Simulation summary

| compound | space group | method | result |
|---|---|---|---|
| C13H12ClNO | P-1 | r²SCAN+rVV10 shifted to the HSE06 gap | E_onset (direct absorption, α = 1/μm) 4.46 eV; calculated blueshift of the absorption onset from the bandgap 0.08 eV; E_onset (direct absorption, α = 10/μm) 4.55 eV; direct absorption coefficient at 589 nm 0.00 per μm; η_max of an ideal 0.5 μm thick solar cell (direct transitions only) 0.0 % |
| CrFeGe2 | P21 | r2SCAN | Vzz(Cr) 1.22 ×10²¹ V/m²; (Vxx − Vyy)/Vzz at the Cr site 0.53; absolute value of eQV_zz/h at the chromium nucleus 4.44 MHz; highest nuclear quadrupole resonance frequency of chromium 2.32 MHz; Vzz(Fe) -2.45 ×10²¹ V/m²; (Vxx − Vyy)/Vzz at the Fe site 0.83 |
| Sr2CmNbO6 | P21/c | r²SCAN shifted to the HSE06 gap | E_onset (direct absorption, α = 1/μm) 4.19 eV; calculated blueshift of the absorption onset from the bandgap 0.14 eV; E_onset (direct absorption, α = 10/μm) 4.31 eV; direct absorption coefficient at 589 nm 0.00 per μm; η_max of an ideal 0.5 μm thick solar cell (direct transitions only) 0.0 % |
| La2CuInSe5 | Pnma | r2SCAN | absolute value of eQV_zz/h at the indium nucleus 61.3 MHz; highest nuclear quadrupole resonance frequency of indium 10.2 MHz |